{"compound": "O-precovered Ru(0001) (0.25 ML, hcp sites, 2×2)", "system": "surface Ru atom (bonded to 9 Ru, and to Si of the adsorbate; 1.2 Å below the adsorbate-free surface's top heavy atom) beside intact adsorbed SiCl2, θ = 0.99 nm⁻²", "method": "r2SCAN on r2SCAN+rVV10 geometries", "remark": "a bond of the surface opens", "Bader charge of Ru (ground state) [e]": -0.33, "Bader charge of Ru (with the core hole, counting its charge) [e]": -0.63}
{"compound": "clean RuAl(110) surface", "system": "surface Ru atom (bonded to 6 Al and 4 Ru, and to P of the adsorbate; level with the adsorbate-free surface's top heavy atom; one of 2 alike) beside reacted PCl3 (split into P (on Al and Ru) and 3 × Cl (on Al and Ru)), θ = 1.00 nm⁻²", "method": "r2SCAN on r2SCAN+rVV10 geometries", "remark": "other products may be lower", "Bader charge of Ru (ground state) [e]": -1.61, "Bader charge of Ru (with the core hole, counting its charge) [e]": -1.54, "range of the initial-state Ru 3d5/2 shifts over the like atoms (highest less lowest) [eV]": 0.06}
{"compound": "one ruthenium atom on free-standing monolayer 1H-WSe2 with oxygen in place of one selenium of the upper face", "system": "binding site reached from above the sheet", "method": "r2SCAN+rVV10", "Bader charge of Ru [e]": 0.31, "Hirshfeld moment of Ru [μB]": 1.57, "net spin moment [μB]": 2, "shortest Ru-O distance [Å]": 2.19, "shortest Ru-Se distance [Å]": 2.40, "shortest Ru-W distance [Å]": 2.58}